DFT results

r2SCAN meta-GGA gives SrNi4P3 (P4/mmm) a (ρλ)_max (worst transport axis) of 52.8 ×10⁻¹⁶ Ω m². r2SCAN meta-GGA predicts that Ni2Rh6Pd (C2/m) has a (ρλ)_max (worst transport axis) of 7.76 ×10⁻¹⁶ Ω m² and a degree of spin polarization of the current of -27 %. r2SCAN meta-GGA predicts that Mn4SnS8 (R-3m) has a (ρλ)_max (worst transport axis) of 36.3 ×10⁻¹⁶ Ω m² and a degree of spin polarization of the current of 83 %. r2SCAN meta-GGA gives EuPd2Al3 (P6/mmm) a (ρλ)_max (worst transport axis) of 18.5 ×10⁻¹⁶ Ω m² and a degree of spin polarization of the current of -32 %. r2SCAN meta-GGA gives NiSnSe4 (Imma) a (ρλ)_max (worst transport axis) of 244 ×10⁻¹⁶ Ω m². r2SCAN meta-GGA gives ordered Rh2ZnIn0.5Ga0.5 (P4/mmm) a (ρλ)_max (worst transport axis) of 14.4 ×10⁻¹⁶ Ω m². r2SCAN meta-GGA gives Hf2MoIr (P4/mmm) a (ρλ)_max (worst transport axis) of 16.2 ×10⁻¹⁶ Ω m². r2SCAN meta-GGA predicts that GaSnO2 (R-3m) has a (ρλ)_max (worst transport axis) of 187 ×10⁻¹⁶ Ω m². r2SCAN meta-GGA gives Rh3CuGa2 (P-3m1) a (ρλ)_max (worst transport axis) of 13.0 ×10⁻¹⁶ Ω m². r2SCAN meta-GGA predicts that La2MnZn3Ge4 (P-4m2) has a (ρλ)_max (worst transport axis) of 75.7 ×10⁻¹⁶ Ω m². r2SCAN meta-GGA predicts that Cu2FeGa (P4/mmm) has a (ρλ)_max (worst transport axis) of 29.4 ×10⁻¹⁶ Ω m². r2SCAN meta-GGA gives LaCo3Si2 (Imma) a (ρλ)_max (worst transport axis) of 43.5 ×10⁻¹⁶ Ω m². r2SCAN meta-GGA predicts that LaPd3In2 (Pnma) has a (ρλ)_max (worst transport axis) of 37.9 ×10⁻¹⁶ Ω m². r2SCAN meta-GGA gives Ag6Al (C2/m) a (ρλ)_max (worst transport axis) of 12.0 ×10⁻¹⁶ Ω m². r2SCAN meta-GGA gives CaAu2ZnAl2 (P-3m1) a (ρλ)_max (worst transport axis) of 41.6 ×10⁻¹⁶ Ω m². r2SCAN meta-GGA predicts that LaSnGe2 (P4/mmm) has a (ρλ)_max (worst transport axis) of 11.3 ×10⁻¹⁶ Ω m². r2SCAN meta-GGA predicts that Sr2PtAg (Amm2) has a (ρλ)_max (worst transport axis) of 34.1 ×10⁻¹⁶ Ω m². r²SCAN+rVV10 predicts that NiSBr (Pmmn) has a (ρλ)_max (worst transport axis) of 87.5 ×10⁻¹⁶ Ω m². r2SCAN meta-GGA gives TaIrSi (Pnma) a (ρλ)_max (worst transport axis) of 62.7 ×10⁻¹⁶ Ω m². r2SCAN meta-GGA predicts that Sc3PdZn2 (P-3m1) has a (ρλ)_max (worst transport axis) of 14.4 ×10⁻¹⁶ Ω m². r2SCAN meta-GGA predicts that Ba4Ir2Ga3 (C2/m) has a (ρλ)_max (worst transport axis) of 43.6 ×10⁻¹⁶ Ω m² and a degree of spin polarization of the current of 16 %. r2SCAN meta-GGA predicts that Mg3HfIn4 (I4/mmm) has a (ρλ)_max (worst transport axis) of 17.9 ×10⁻¹⁶ Ω m². r2SCAN meta-GGA gives Ca3Ir3Ge8 (C2/m) a (ρλ)_max (worst transport axis) of 42.1 ×10⁻¹⁶ Ω m². r2SCAN meta-GGA predicts that Sc3Ga2 (P4/mbm) has a (ρλ)_max (worst transport axis) of 40.3 ×10⁻¹⁶ Ω m².